Computed values

| compound | symmetry | case | method | remark | result |
|---|---|---|---|---|---|
| cubic Y<sub>2</sub>IrNi | Fm-3m, No. 225 | - | BEEF-vdW | - | density of electronic states g(E) within roughly 0.4 eV on either side of the Fermi level 0.550 states/eV per atom |
| BaMg2Au3 | P4/mmm | - | TPSS | - | density of electronic states g(E) within roughly 0.4 eV on either side of the Fermi level 0.433 states/eV per atom |
| orthorhombic HfCrAl<sub>4</sub> | Pmma, No. 51 | - | r2SCAN | - | density of electronic states g(E) within roughly 0.4 eV on either side of the Fermi level 0.425 states/eV per atom; near-E<sub>F</sub> spin polarization -28.93 %; largest on-site spin moment 1.863 Bohr magnetons |
| Au3Cu13 | Amm2 | neutral Au vacancy (next to 1 Au and 11 Cu), 32-atom cell | HSE06 | - | density of electronic states g(E) within roughly 0.4 eV on either side of the Fermi level 0.237 states/eV per atom |
| CoNi3GeSi3 | Pmm2 | Au substituting for Ni (10-fold site), 1 in 12 | HSE06 | - | density of electronic states g(E) within roughly 0.4 eV on either side of the Fermi level 0.129 states/eV per atom |
| IrNi3Ge2 | Pmc21 | Al substituting for Ge (next to 4 Ir and 5 Ni), 1 in 8 | PBEsol | - | density of electronic states g(E) within roughly 0.4 eV on either side of the Fermi level 0.490 states/eV per atom |
| HfTe | P-6m2 | - | HSE06 | - | density of electronic states g(E) within roughly 0.4 eV on either side of the Fermi level 0.136 states/eV per atom |
| tetragonal ScFeAl<sub>5</sub> | P4/mmm, No. 123 | Os<sub>Fe</sub>, 1 in 4 | PBEsol | - | density of electronic states g(E) within roughly 0.4 eV on either side of the Fermi level 0.417 states/eV per atom |
| tetragonal Ta<sub>3</sub>TiVC<sub>5</sub> | I4mm, No. 107 | v<sub>C</sub><sup>×</sup> (next to 5 Ta and 1 Ti), 50-atom cell | PBEsol | - | density of electronic states g(E) within roughly 0.4 eV on either side of the Fermi level 0.396 states/eV per atom |
| trigonal Ta<sub>2</sub>NbWCo<sub>8</sub> | P3m1, No. 156 | V<sub>Ta</sub><sup>×</sup> (next to 12 Co, 3 Ta and 1 W), 36-atom cell | r2SCAN+rVV10 | - | density of electronic states g(E) within roughly 0.4 eV on either side of the Fermi level 1.071 states/eV per atom; near-E<sub>F</sub> spin polarization -28.06 %; M<sub>tot</sub> per cell 40.95 Bohr magnetons; largest on-site spin moment 1.798 Bohr magnetons |
| tetragonal ZrAu<sub>2</sub> | I4/mmm, No. 139 | Cu<sub>Au</sub>, 1 in 18 | PBEsol | - | density of electronic states g(E) within roughly 0.4 eV on either side of the Fermi level 0.504 states/eV per atom |
| alpha-MoB<sub>2</sub> | P6/mmm, No. 191 | Ta<sub>Mo</sub>, 1 in 8 | LDA (VWN) | - | density of electronic states g(E) within roughly 0.4 eV on either side of the Fermi level 0.476 states/eV per atom |
| cubic Hf<sub>3</sub>ZrO | Pm-3m, No. 221 | S<sub>O</sub>, 1 in 8 | r2SCAN+D3(BJ)-ATM | - | density of electronic states g(E) within roughly 0.4 eV on either side of the Fermi level 0.673 states/eV per atom |
| tetragonal CaCoMnGe<sub>2</sub> | I-4m2, No. 119 | Ge<sub>Mn</sub><sup>×</sup>, 25-atom cell | r2SCAN | doubtful: the run may have ended in a false, metastable or unconverged electronic or spin state | density of electronic states g(E) within roughly 0.4 eV on either side of the Fermi level 0.554 states/eV per atom; near-E<sub>F</sub> spin polarization -20.27 %; M<sub>tot</sub> per cell 20.19 Bohr magnetons |
| rhombohedral HfCoNiSi<sub>3</sub> | R3m, No. 160 | Co<sub>i</sub><sup>×</sup>, 24-atom cell | r2SCAN+rVV10 | - | density of electronic states g(E) within roughly 0.4 eV on either side of the Fermi level 0.321 states/eV per atom |
| tetragonal HfNbRh<sub>6</sub> | P4/mmm, No. 123 | V<sub>Rh</sub><sup>×</sup> (site 2 of 2), 32-atom cell | HSE06 | - | density of electronic states g(E) within roughly 0.4 eV on either side of the Fermi level 0.525 states/eV per atom |